DFT results

r²SCAN ΔSCF on r²SCAN+rVV10 geometries run on Si(100)-(2×1):F with F–Si–Si–F dimers, surface Si atom (bonded to F and 2 Si, and to O of the adsorbate; 1.4 Å below the adsorbate-free surface's top heavy atom; Si-F 1.61 Å, Si-Si 2.36 Å, Si-adsorbate O 1.61 Å) beside reacted H2O2 (split into 2 × OH (on Si)), coverage 0.85 per nm² (remark: other products may be lower) finished: Si 2p3/2 core ionization energy (relative to the vacuum level of the surface with no adsorbate, calibrated using one experimental peak) = 107.32 eV, Si 2p3/2 relative binding energy (substrate line set to zero) = 1.78 eV, ΔBE_initial(Si 2p3/2) vs. substrate peak = 0.85 eV, relaxation contribution to the Si 2p3/2 chemical shift with respect to the substrate peak = 0.93 eV